CH2C(C)C(C)CO adsorbed on Ru(0001) / optB88-vdW//rev-vdW-DF2 (remark: the same calculation in rev-vdW-DF2 missed its lab check) / formation energy relative to CH4(g), H2O(g) and H2(g) 7.13 eV
one N atom replacing one O atom in a-InGaZnO4 cooled at a rate of 3 K ps⁻¹, O site coordinated by one Ga (1.85 Å), one Zn (1.96 Å) and two In (2.16, 2.38 Å) in the pristine host, Fermi level at CBM, relative to ½N2 and ½O2 / HSE06 hybrid DFT (remark: a learned potential made the glass; not checked against measurements, and a related check on crystals missed; one site in one model) / defect formation energy, q = +1 5.87 eV / defect formation energy, q = -1 3.30 eV
c-C(CH2CH3)CH2CH2CH2CHCH/Mo(110) / RPBE//rev-vdW-DF2 (remark: the same calculation in rev-vdW-DF2 missed its lab check) / reaction energy of formation from gaseous CH4 and gaseous H2 7.96 eV